DFT results

TiHfO$_4$ [Cm, No. 8], (010) in-plane biaxial strain of +3%
functional: r²SCAN
average volume per atom: 14 Å³/atom

In$_3$PtCo$_2$Dy$_3$ [P$\bar{6}$2m, No. 189]
functional: PBE
average volume per atom: 21 Å³/atom